ωB97M-V/SMD//B3LYP-D4 predicts that the aqueous cleavage of the Si-O bond of Si(OH)2F-OH by HF2⁻ with NH4⁺ (associative route in 1 M pre-associated etchant with 3 extra explicit solvent waters) (remark: this method missed its lab check) has a relative electronic energy of the product complex (separated reactants set to zero) of -86.3 kJ/mol. ωB97M-V/SMD//B3LYP-D4 gives Si–Si bond cleavage in the SiGe cluster model SiF3-Si(SiH3)(GeH3)2 by F⁻ in aqueous solution (1 M etchant, 3 more waters treated explicitly, associative channel) (remark: this method missed its lab check) a relative electronic energy of the product complex (separated reactants set to zero) of -192.8 kJ/mol. ωB97M-V/SMD//B3LYP-D4 predicts that attack by H2PO4⁻(aq) on the SiON model cluster Si(NH2)3-OSiH3 with rupture of the Si–O bond (1 M etchant, 3 more waters treated explicitly, associative channel) (remark: this method missed its lab check) has a relative electronic energy of the product complex (separated reactants set to zero) of -116.5 kJ/mol. ωB97M-V/SMD//B3LYP-D4 predicts that the aqueous Si(GeH3)(OH)2-GeH3 + HF2⁻ reaction (Si–Ge cleavage, SiGe cluster model) (1 M etchant, 4 more waters treated explicitly, associative channel) (remark: this method missed its lab check) has a relative electronic energy of the product complex (separated reactants set to zero) of -147.2 kJ/mol. ωB97M-V/SMD//B3LYP-D4 gives the aqueous cleavage of the Si-As bond of SiH2(OH)-AsH2 (a cluster model of arsenic-doped silicon) by NH2O⁻ (3 further explicit waters, etchant at 1 mol/L, associative path) (remark: this method missed its lab check) a relative electronic energy of the product complex (separated reactants set to zero) of -126.2 kJ/mol. ωB97M-V/SMD//B3LYP-D4 predicts that the aqueous cleavage of the Si-O bond of Si(NH2)3-OSiH3 (a cluster model of silicon oxynitride) by water (helped by NH3) (3 further explicit waters, etchant at 1 mol/L, associative path) (remark: this method missed its lab check) has a relative electronic energy of the product complex (separated reactants set to zero) of -89.2 kJ/mol. ωB97M-V/SMD//B3LYP-D4 gives the aqueous cleavage of the Si-Si bond of SiH3-SiH3 (a cluster model of silicon) by OH⁻ (6 further explicit waters, etchant at 1 mol/L, associative path) (remark: this method missed its lab check) a relative electronic energy of the product complex (separated reactants set to zero) of -128.2 kJ/mol. ωB97M-V/SMD//B3LYP-D4 gives the two-HF pathway for Si–N cleavage of the silicon nitride model cluster Si(NH2)2(OH)-NH2 in water (associative route in 1 M pre-associated etchant with 3 extra explicit solvent waters) (remark: this method missed its lab check) a relative electronic energy of the product complex (separated reactants set to zero) of -205.9 kJ/mol. ωB97M-V/SMD//B3LYP-D4 gives the aqueous cleavage of the Ga-O bond of Ga(OH)2(H2O)-OSi(OH)3 (a cluster model of a silicate of Ga) by HF with H3O⁺ (3 further explicit waters, etchant at 1 mol/L, its parts already together, a path on which the metal first binds the new group) (remark: this method missed its lab check; includes the metal's uptake of water; the metal may hold too few waters; forms with a further bridge, which can be much lower, were left out) a relative electronic energy of the product complex (separated reactants set to zero) of -135.0 kJ/mol. ωB97M-V/SMD//B3LYP-D4 predicts that the hydrolytic cleavage of the Si–O bond in aqueous Si(OH)3-OH (pure water, 6 explicit water molecules added, via the associative pathway) (remark: this method missed its lab check) has a relative electronic energy of the product complex (separated reactants set to zero) of -52.8 kJ/mol. ωB97M-V/SMD//B3LYP-D4 gives water-induced rupture of the Ge–Ge bond in the model germanium cluster GeH(OH)2-GeH3 with the aid of NH3 in aqueous medium (1 M etchant, 3 more waters treated explicitly, associative channel) (remark: this method missed its lab check) a relative electronic energy of the product complex (separated reactants set to zero) of -40.6 kJ/mol. ωB97M-V/SMD//B3LYP-D4 predicts that the aqueous-phase reaction of NH2O⁻ with SiH(SiH3)F-SiH3 (Si cluster model) that breaks the Si-Si bond (1 M etchant, 3 more waters treated explicitly, associative channel) (remark: this method missed its lab check) has a relative electronic energy of the product complex (separated reactants set to zero) of -196.6 kJ/mol. ωB97M-V/SMD//B3LYP-D4 gives Si-Ge bond breaking by H2O in the water-solvated SiF3-Ge(GeH3)3 cluster model of SiGe (pure water, 3 explicit water molecules added, via the associative pathway) (remark: this method missed its lab check) a relative electronic energy of the product complex (separated reactants set to zero) of -100.6 kJ/mol. ωB97M-V/SMD//B3LYP-D4 gives the SiH2(NH2)-H cluster (H-rich nitride or polysilazane model) with its Si-H bond oxidized by HO2⁻ in water (explicit solvation by 3 extra waters, 1 molar etchant, oxidation in more than one elementary step) (remark: this method missed its lab check) a relative electronic energy of the product complex (separated reactants set to zero) of -497.3 kJ/mol. ωB97M-V/SMD//B3LYP-D4 predicts that the aqueous Si(GeH3)(OH)F-GeH3 + OH⁻ reaction (Si–Ge cleavage, SiGe cluster model) (1 M etchant, 3 more waters treated explicitly, associative channel) (remark: this method missed its lab check) has a relative electronic energy of the product complex (separated reactants set to zero) of -183.2 kJ/mol.